| Compound | Case | Method | Remark | Ionization potential [eV] |
|---|---|---|---|---|
| Hf2SSe3 | sheet | DFT (PBE) | - | 5.7 |
| InS | two-dimensional structure | DFT (r2SCAN) | - | 6.0 |
| BiTeCl | two-dimensional structure, +1.6% uniaxial strain along a shortest lattice vector | SCAN | doubtful | 6.1 |
| SnBiSbTe4 | two-dimensional structure, -1% biaxial strain in its plane | HSE06@PBE | - | 4.8 |
| SbGaSe2Te | two-dimensional structure | MS2 | doubtful | 4.4 |
| Zr3Cl4F2 | two-dimensional structure, -1.5% uniaxial strain in its plane, at right angles to a shortest lattice vector | HSE06@PBE | - | 4.1 |
| PbPSe3 | two-dimensional structure, on the lattice of PbPTe3 | DFT (LDA) | - | 5.9 |
| Sn2SSe3 | two-dimensional structure | DFT (LDA) | doubtful | 6.2 |